{"compound": "Zn₇(SO₄)₂(OH)₁₀", "space_group": "P1̄, no. 2", "method": "DFT (r2SCAN)", "elastic modulus c45 [GPa]": 3.8, "elastic modulus c46 [GPa]": 0.5, "elastic modulus c56 [GPa]": -5.5}
{"compound": "Nb6SnSb", "space_group": "Amm2", "method": "DFT (r2SCAN)", "elastic modulus c11 [GPa]": 282, "elastic modulus c12 [GPa]": 153, "elastic modulus c13 [GPa]": 78.5, "elastic modulus c22 [GPa]": 212, "elastic modulus c23 [GPa]": 127, "elastic modulus c33 [GPa]": 261}
{"compound": "BaRh₄S₈", "space_group": "C2/m, no. 12", "method": "DFT (r2SCAN)", "elastic modulus c11 [GPa]": 159, "elastic modulus c12 [GPa]": 78.4, "elastic modulus c13 [GPa]": 74.8, "elastic modulus c22 [GPa]": 206, "elastic modulus c23 [GPa]": 60.2, "elastic modulus c33 [GPa]": 178}
{"compound": "La₃AuAl₃", "space_group": "C2/m, no. 12", "method": "DFT (r2SCAN)", "elastic modulus c46 [GPa]": 1.7}
{"compound": "Ba₃Te₂Se", "space_group": "P3̄m1, no. 164", "method": "r2SCAN+rVV10", "elastic modulus c11 [GPa]": 59.8, "elastic modulus c12 [GPa]": 18.5, "elastic modulus c13 [GPa]": 26.2, "elastic modulus c33 [GPa]": 52.1, "elastic modulus c44 [GPa]": 29.0, "elastic modulus c14 [GPa]": 11.0}
{"compound": "LaNiCu", "space_group": "P6̄m2, no. 187", "method": "DFT (r2SCAN)", "elastic modulus c11 [GPa]": 114, "elastic modulus c12 [GPa]": 97.2, "elastic modulus c13 [GPa]": 59.6, "elastic modulus c33 [GPa]": 95.5, "elastic modulus c44 [GPa]": 18.5}
{"compound": "TmNi4Cd", "space_group": "F-43m", "method": "DFT (r2SCAN)", "elastic modulus c11 [GPa]": 232, "elastic modulus c12 [GPa]": 112, "elastic modulus c44 [GPa]": 79.9}
{"compound": "YMn₃Ni₂", "space_group": "Cmmm, no. 65", "method": "DFT (r2SCAN)", "elastic modulus c11 [GPa]": 151, "elastic modulus c12 [GPa]": 54.5, "elastic modulus c13 [GPa]": 67.4, "elastic modulus c22 [GPa]": 155, "elastic modulus c23 [GPa]": 66.0, "elastic modulus c33 [GPa]": 207}
{"compound": "Sr₂CeIrO₆", "space_group": "P2₁/c, no. 14", "method": "DFT (r2SCAN)", "elastic modulus c44 [GPa]": 50.9, "elastic modulus c55 [GPa]": 41.1, "elastic modulus c66 [GPa]": 75.8, "elastic modulus c15 [GPa]": -1.7, "elastic modulus c25 [GPa]": 1.0, "elastic modulus c35 [GPa]": 3.2}
{"compound": "Sr₂NiAgAs₄", "space_group": "Amm2, no. 38", "method": "DFT (r2SCAN)", "elastic modulus c44 [GPa]": 34.9, "elastic modulus c55 [GPa]": 24.4, "elastic modulus c66 [GPa]": 15.2}
{"compound": "CaNi₂Zn₁₀", "space_group": "Fmmm, no. 69", "method": "DFT (r2SCAN)", "elastic modulus c44 [GPa]": 70.3, "elastic modulus c55 [GPa]": 25.3, "elastic modulus c66 [GPa]": 43.6}
{"compound": "Sc₂AsSe", "space_group": "P6₃/mmc, no. 194", "method": "DFT (r2SCAN)", "elastic modulus c11 [GPa]": 154, "elastic modulus c12 [GPa]": 49.1, "elastic modulus c13 [GPa]": 57.5, "elastic modulus c33 [GPa]": 167, "elastic modulus c44 [GPa]": 71.1}
{"compound": "YRhZn₃", "space_group": "P2₁/m, no. 11", "method": "DFT (r2SCAN)", "elastic modulus c44 [GPa]": 42.3, "elastic modulus c55 [GPa]": 47.7, "elastic modulus c66 [GPa]": 43.0, "elastic modulus c15 [GPa]": 0.3, "elastic modulus c25 [GPa]": 0.1, "elastic modulus c35 [GPa]": 2.8}
{"compound": "NiV₅(PO₄)₆", "space_group": "P1, no. 1", "method": "r2SCAN+U", "elastic modulus c11 [GPa]": 168, "elastic modulus c12 [GPa]": 124, "elastic modulus c13 [GPa]": 110, "elastic modulus c22 [GPa]": 206, "elastic modulus c23 [GPa]": 117, "elastic modulus c33 [GPa]": 234}
{"compound": "ε-nickel nitride", "method": "DFT (r2SCAN)", "elastic modulus c11 [GPa]": 318, "elastic modulus c12 [GPa]": 173, "elastic modulus c13 [GPa]": 176, "elastic modulus c33 [GPa]": 312, "elastic modulus c44 [GPa]": 93.6}
{"compound": "Sr₂NiCu", "space_group": "P6₃/mmc, no. 194", "method": "r2SCAN+rVV10", "elastic modulus c11 [GPa]": 64.4, "elastic modulus c12 [GPa]": 26.4, "elastic modulus c13 [GPa]": 11.1, "elastic modulus c33 [GPa]": 37.8, "elastic modulus c44 [GPa]": 5.3}
{"compound": "Sc₂ZrSe₄", "space_group": "C2/m, no. 12", "method": "DFT (r2SCAN)", "elastic modulus c46 [GPa]": 4.0}
{"compound": "VRh₄Ir", "space_group": "Cmmm, no. 65", "method": "DFT (r2SCAN)", "elastic modulus c44 [GPa]": 198, "elastic modulus c55 [GPa]": 224, "elastic modulus c66 [GPa]": 201}
{"compound": "ZnTaNbO₆", "space_group": "P2₁2₁2, no. 18", "method": "DFT (r2SCAN)", "elastic modulus c11 [GPa]": 293, "elastic modulus c12 [GPa]": 136, "elastic modulus c13 [GPa]": 103, "elastic modulus c22 [GPa]": 247, "elastic modulus c23 [GPa]": 120, "elastic modulus c33 [GPa]": 222}
{"compound": "TiZn₂Al₅", "space_group": "C2/m, no. 12", "method": "DFT (r2SCAN)", "elastic modulus c11 [GPa]": 177, "elastic modulus c12 [GPa]": 34.3, "elastic modulus c13 [GPa]": 52.8, "elastic modulus c22 [GPa]": 160, "elastic modulus c23 [GPa]": 56.8, "elastic modulus c33 [GPa]": 157}
{"compound": "Hf₃ZrZn₂", "space_group": "P4/mmm, no. 123", "method": "DFT (r2SCAN)", "elastic modulus c11 [GPa]": 175, "elastic modulus c12 [GPa]": 69.7, "elastic modulus c13 [GPa]": 102, "elastic modulus c33 [GPa]": 134, "elastic modulus c44 [GPa]": 91.2, "elastic modulus c66 [GPa]": 57.8}
{"compound": "Ca3MgAg", "space_group": "P21/m", "method": "DFT (r2SCAN)", "elastic modulus c44 [GPa]": 17.0, "elastic modulus c55 [GPa]": 10.4, "elastic modulus c66 [GPa]": 21.1, "elastic modulus c15 [GPa]": -2.6, "elastic modulus c25 [GPa]": 2.1, "elastic modulus c35 [GPa]": 2.3}
{"compound": "TeO₂ (tellurium dioxide)", "space_group": "C2, no. 5", "method": "DFT (r2SCAN)", "elastic modulus c11 [GPa]": 32.0, "elastic modulus c12 [GPa]": 23.1, "elastic modulus c13 [GPa]": 19.4, "elastic modulus c22 [GPa]": 33.3, "elastic modulus c23 [GPa]": 11.4, "elastic modulus c33 [GPa]": 124}
{"compound": "Sr2NiAu", "space_group": "Amm2", "method": "DFT (r2SCAN)", "elastic modulus c11 [GPa]": 67.4, "elastic modulus c12 [GPa]": 25.3, "elastic modulus c13 [GPa]": 29.4, "elastic modulus c22 [GPa]": 61.3, "elastic modulus c23 [GPa]": 27.3, "elastic modulus c33 [GPa]": 53.1}
{"compound": "CaIn₂Te₄", "space_group": "I422, no. 97", "method": "r2SCAN+rVV10", "elastic modulus c11 [GPa]": 33.7, "elastic modulus c12 [GPa]": 30.3, "elastic modulus c13 [GPa]": 15.7, "elastic modulus c33 [GPa]": 78.7, "elastic modulus c44 [GPa]": 16.8, "elastic modulus c66 [GPa]": 16.8}
{"compound": "Heusler Ru₂MnGa", "space_group": "Fm3̄m, no. 225", "method": "DFT (r2SCAN)", "elastic modulus c11 [GPa]": 349, "elastic modulus c12 [GPa]": 163, "elastic modulus c44 [GPa]": 166}
{"compound": "alpha-zinc borate phosphate", "method": "DFT (r2SCAN)", "elastic modulus c11 [GPa]": 192, "elastic modulus c12 [GPa]": 59.9, "elastic modulus c13 [GPa]": 87.8, "elastic modulus c22 [GPa]": 169, "elastic modulus c23 [GPa]": 57.7, "elastic modulus c33 [GPa]": 166}
{"compound": "K₃AuSn₄", "space_group": "Pmmn, no. 59", "method": "DFT (r2SCAN)", "elastic modulus c44 [GPa]": 6.4, "elastic modulus c55 [GPa]": 4.7, "elastic modulus c66 [GPa]": 7.6}
{"compound": "Y₆Al₂CO", "space_group": "Fm3̄m, no. 225", "method": "DFT (r2SCAN)", "elastic modulus c11 [GPa]": 179, "elastic modulus c12 [GPa]": 40.1, "elastic modulus c44 [GPa]": 63.5}
{"compound": "La₃TaO₇", "space_group": "P1̄, no. 2", "method": "DFT (r2SCAN)", "elastic modulus c11 [GPa]": 234, "elastic modulus c12 [GPa]": 104, "elastic modulus c13 [GPa]": 111, "elastic modulus c22 [GPa]": 209, "elastic modulus c23 [GPa]": 97.5, "elastic modulus c33 [GPa]": 277}
{"compound": "Zr₅TaSi₄", "space_group": "P4/m, no. 83", "method": "DFT (r2SCAN)", "elastic modulus c11 [GPa]": 308, "elastic modulus c12 [GPa]": 71.3, "elastic modulus c13 [GPa]": 95.1, "elastic modulus c33 [GPa]": 218, "elastic modulus c44 [GPa]": 120, "elastic modulus c66 [GPa]": 96.8}
{"compound": "CaSn2Br6", "space_group": "C2/m", "method": "r2SCAN+rVV10", "elastic modulus c11 [GPa]": 27.0, "elastic modulus c12 [GPa]": 18.0, "elastic modulus c13 [GPa]": 9.6, "elastic modulus c22 [GPa]": 40.7, "elastic modulus c23 [GPa]": 10.6, "elastic modulus c33 [GPa]": 40.7}